Calculated properties

W-Ir-Hg compound WIr$_{8}$Hg in #139; r²SCAN; E$_{f}$: -0.06 eV/atom
CaFe2AsN in Cmcm; r²SCAN; modulus of rigidity: 70 GPa; elastic modulus: 173 GPa
thallium tantalum oxide (Tl$_{3}$TaO$_{4}$) in #44; r²SCAN; modulus of rigidity: 12 GPa; elastic modulus: 31 GPa
SrLaAlTiO$_{6}$ in #146, oxygen vacancy; the study of a defect (r2SCAN, against HSE06's band edges); E$_{f}$(V_O) at E$_{F}$ = E$_{VBM}$ + E$_{g}$/2 in the O-poor limit: -0.90 eV
Tl$_{2}$SiO$_{5}$ in #15, (001)-oriented surface; r²SCAN; surface energy γ: 0.87 J/m2
As2O5 in Pnma; HSE06; E$_{f}$: -1.06 eV/atom; vs experiment: As2O5 (P212121): formation enthalpy = -221.1 kcal/mol (298 K)
BaTaO3 in Pm-3m, neutral O vacancy; r²SCAN; M$_{tot}$(with vacancy) − M$_{tot}$(pristine): 0.00 Bohr magnetons
tantalum oxide (TaO) in #221, (310)-oriented surface; r²SCAN; work function Φ: 3.54 eV